Simulation summary

Calculations on the gas-phase dissociative electron attachment e⁻ + SiCpCl3 → SiCl3 + Cp⁻ with r²SCAN-D4//ωB97X-D3(BJ) (remark: not checked against measurements) yield a reaction threshold energy from thermochemistry at 0 K of 1.20 eV. Calculations on the gas-phase ion-pair formation e⁻ + TaCl2(OMe) → TaCl2⁻ + OCH3⁺ (rearranged) + e⁻ with r²SCAN-D4//ωB97X-D3(BJ) (remark: not checked against measurements; a ground state's spin is unsure) yield a reaction threshold energy from thermochemistry at 0 K of 11.16 eV. With B2GP-PLYP-D3(BJ)//ωB97X-D3(BJ), we obtain for OH⁻ formation from VO(OH)$_{2}$ by gas-phase DEA with loss of neutral VO(OH) (remark: not checked against measurements) a reaction threshold energy from thermochemistry at 0 K of 3.14 eV. With r²SCAN-D4//ωB97X-D3(BJ), we obtain for the gas-phase dissociative electron attachment e⁻ + GeMe(NH2)2 → Ge(NH2)2 + CH3⁻ (remark: not checked against measurements) a reaction threshold energy from thermochemistry at 0 K of 1.14 eV. Calculations on the gas-phase dissociative ionization e⁻ + SiMe2(iPr) → SiMe2 + iPr⁺ + 2 e⁻ with CCSD(T)//ωB97X-D3(BJ) (remark: not checked against measurements) yield a reaction threshold energy from thermochemistry at 0 K of 9.78 eV. With PBE0-D3(BJ)//ωB97X-D3(BJ), we obtain for the gas-phase dissociative ionization e⁻ + nOctSH → CH3CH2CH2CH2CH2CH2CH2 + CH2SH⁺ + 2 e⁻ (parent molecule: 1-octanethiol) (remark: not checked against measurements) a reaction threshold energy from thermochemistry at 0 K of 11.07 eV. With PBE0-D3(BJ)//ωB97X-D3(BJ), we obtain for the gas-phase DEA pathway of W(NH$_{2}$)$_{2}$ with W(NH$_{2}$)⁻ as the ionic fragment and NH$_{2}$ as the neutral fragment (remark: not checked against measurements; a ground state's spin is unsure) a reaction threshold energy from thermochemistry at 0 K of 3.53 eV. With PBE0-D3(BJ)//ωB97X-D3(BJ), we obtain for the SiF(NH$_{2}$) + F⁻ channel of DEA to gaseous SiF$_{2}$(NH$_{2}$) (remark: not checked against measurements) a reaction threshold energy from thermochemistry at 0 K of 1.32 eV. Calculations on the gas-phase ion-pair formation e⁻ + GeCl3(dmae) → GeCl2(dmae)⁺ + Cl⁻ + e⁻ (dmae: 2-dimethylaminoethoxo) with ωB97M-V//ωB97X-D3(BJ) (remark: not checked against measurements) yield a reaction threshold energy from thermochemistry at 0 K of 5.84 eV. With ωB97M-V//ωB97X-D3(BJ), we obtain for the gas-phase dissociative ionization e⁻ + TiCl3I → TiCl2I + Cl⁺ + 2 e⁻ (remark: not checked against measurements) a reaction threshold energy from thermochemistry at 0 K of 16.59 eV. With B2GP-PLYP-D3(BJ)//ωB97X-D3(BJ), we obtain for the gas-phase dissociative ionization e⁻ + RhMeCl2 → RhCl2 + CH3⁺ + 2 e⁻ (remark: not checked against measurements; a ground state's spin is unsure) a reaction threshold energy from thermochemistry at 0 K of 11.79 eV. Calculations on the gas-phase dissociative electron attachment e⁻ + Mo(O)Et → MoEt⁻ + O with ωB97M-V//ωB97X-D3(BJ) (remark: not checked against measurements) yield a reaction threshold energy from thermochemistry at 0 K of 5.46 eV. Calculations on the gas-phase dissociative ionization e⁻ + SeO2Br → SeO2⁺ + Br + 2 e⁻ with PBE0-D3(BJ)//ωB97X-D3(BJ) (remark: not checked against measurements) yield a reaction threshold energy from thermochemistry at 0 K of 11.96 eV. With PBE0-D3(BJ)//ωB97X-D3(BJ), we obtain for the gas-phase ion-pair formation e⁻ + PhEt → Ph⁻ + C2H5⁺ + e⁻ (parent molecule: ethylbenzene) (remark: not checked against measurements) a reaction threshold energy from thermochemistry at 0 K of 11.45 eV. With PBE0-D3(BJ)//ωB97X-D3(BJ), we obtain for the EI fragmentation TaF$_{5}$(NH$_{3}$) + e⁻ → [NH$_{3}$]⁺ + TaF$_{5}$ + 2e⁻ (gas phase) (remark: not checked against measurements) a reaction threshold energy from thermochemistry at 0 K of 11.29 eV. Calculations on the gas-phase dissociative ionization e⁻ + HfCpH2 → HfH2 + Cp⁺ + 2 e⁻ with ωB97M-V//ωB97X-D3(BJ) (remark: not checked against measurements; spin-contaminated) yield a reaction threshold energy from thermochemistry at 0 K of 13.07 eV. Calculations on the reaction TaOBr(g) + e⁻ → TaBr⁺(g) + O(g) + 2e⁻ with ωB97M-V//ωB97X-D3(BJ) (remark: not checked against measurements; a ground state's spin is unsure) yield a reaction threshold energy from thermochemistry at 0 K of 15.24 eV. Calculations on the gas-phase dissociative electron attachment e⁻ + SnMeEt → SnMe + C2H5⁻ with CCSD(T)//ωB97X-D3(BJ) (remark: not checked against measurements) yield a reaction threshold energy from thermochemistry at 0 K of 2.42 eV. With B2GP-PLYP-D3(BJ)//ωB97X-D3(BJ), we obtain for the gas-phase ion-pair formation e⁻ + ZnH(iPr) → Zn(iPr)⁺ + H⁻ + e⁻ (remark: not checked against measurements) a reaction threshold energy from thermochemistry at 0 K of 9.33 eV. Calculations on the ion-pair process e⁻ + Co(CO)$_{2}$(NO)(N$_{2}$) → [Co(CO)(NO)(N$_{2}$)]⁻ + [CO]⁺ + e⁻ (gas phase) with PBE0-D3(BJ)//ωB97X-D3(BJ) (remark: not checked against measurements; the double hybrid and the other functionals disagree) yield a reaction threshold energy from thermochemistry at 0 K of 13.85 eV. With B2GP-PLYP-D3(BJ)//ωB97X-D3(BJ), we obtain for the gas-phase dissociative ionization e⁻ + Si(NH2)(OMe)2 → Si(OMe)2 + NH2⁺ + 2 e⁻ (remark: not checked against measurements) a reaction threshold energy from thermochemistry at 0 K of 13.52 eV. Calculations on the gas-phase dissociative electron attachment e⁻ + GeH2(NCMe) → GeH(NCMe) + H⁻ (NCMe: acetonitrile) with PBE0-D3(BJ)//ωB97X-D3(BJ) (remark: not checked against measurements) yield a reaction threshold energy from thermochemistry at 0 K of 2.20 eV. With r²SCAN-D4//ωB97X-D3(BJ), we obtain for the gas-phase dissociative ionization e⁻ + GaMe2I → GaMeI + CH3⁺ + 2 e⁻ (remark: not checked against measurements) a reaction threshold energy from thermochemistry at 0 K of 13.02 eV. With CCSD(T)//ωB97X-D3(BJ), we obtain for the gas-phase dissociative electron attachment e⁻ + CH2NHMe → MeN=CH2 + H⁻ (parent molecule: methylaminomethyl radical) (remark: not checked against measurements) a reaction threshold energy from thermochemistry at 0 K of 0.71 eV. With B2GP-PLYP-D3(BJ)//ωB97X-D3(BJ), we obtain for the gas-phase dissociative electron attachment e⁻ + BCl2(OEt) → BCl(OEt)⁻ (as loosely held pieces) + Cl (remark: not checked against measurements) a reaction threshold energy from thermochemistry at 0 K of 4.01 eV. Calculations on the gas-phase dissociative ionization e⁻ + La(tBu)Cl2 → LaCl2 + tBu⁺ + 2 e⁻ with B2GP-PLYP-D3(BJ)//ωB97X-D3(BJ) (remark: not checked against measurements) yield a reaction threshold energy from thermochemistry at 0 K of 9.23 eV. With B2GP-PLYP-D3(BJ)//ωB97X-D3(BJ), we obtain for the gas-phase dissociative ionization e⁻ + Si(CH2Ph)(OMe)3 → Si(CH2Ph)(OMe)2⁺ + OCH3 + 2 e⁻ (remark: not checked against measurements) a reaction threshold energy from thermochemistry at 0 K of 10.96 eV. With PBE0-D3(BJ)//ωB97X-D3(BJ), we obtain for the gas-phase dissociative electron attachment e⁻ + SbCl2(OEt) → SbCl(OEt)⁻ + Cl (remark: not checked against measurements) a reaction threshold energy from thermochemistry at 0 K of 2.09 eV. With PBE0-D3(BJ)//ωB97X-D3(BJ), we obtain for the BCl$_{2}$⁺ + NCO + 2e⁻ channel in electron ionization of gas-phase BCl$_{2}$(NCO) (remark: not checked against measurements) a reaction threshold energy from thermochemistry at 0 K of 13.06 eV. Calculations on the gas-phase dissociative electron attachment e⁻ + Si(NEt2) → Si + NEt2⁻ with B2GP-PLYP-D3(BJ)//ωB97X-D3(BJ) (remark: not checked against measurements) yield a reaction threshold energy from thermochemistry at 0 K of 3.22 eV. Calculations on the gas-phase dissociative ionization e⁻ + SiBr(NMe2)2 → SiBr(NMe2) + NMe2⁺ + 2 e⁻ with r²SCAN-D4//ωB97X-D3(BJ) (remark: not checked against measurements; a ground state's spin is unsure; the ion is taken intact, though it has a lower isomer) yield a reaction threshold energy from thermochemistry at 0 K of 10.59 eV. With PBE0-D3(BJ)//ωB97X-D3(BJ), we obtain for the TiCl$_{3}$⁺ + OH + 2e⁻ channel in electron ionization of gas-phase TiCl$_{3}$(OH) (remark: not checked against measurements) a reaction threshold energy from thermochemistry at 0 K of 13.23 eV.